Calculated properties

1. CaUMo4O16 (P2/c): r2SCAN meta-GGA bulk over shear modulus 2.20, longitudinal sound speed 5.23 km/s, transverse sound speed 2.78 km/s, mean sound speed 3.11 km/s, Debye temperature 381 K, minimum lattice thermal conductivity 1.0 W/(m K)
2. TlMnIBr2 (P2_1/m): r²SCAN+U+rVV10 electron mass (at 2° from c) 0.26 m_e, electron mass (along b) 1.7 m_e, electron mass (at 2° from the normal to the bc plane) 6.5 m_e
3. CaV2(PO4)3 (C2): r²SCAN+U shifted to the HSE06 gap calculated onset above band gap 0.02 eV, onset of direct absorption at 10 per μm 1.76 eV, direct absorption at 589 nm 0.17 per μm, efficiency of an ideal solar cell 0.5 μm thick by direct absorption 19.8 %
4. Sr2Ag15Zn2 (R-3m): r2SCAN meta-GGA interband ε2 (3 eV) 1.9, interband ε2 (5 eV) 3.8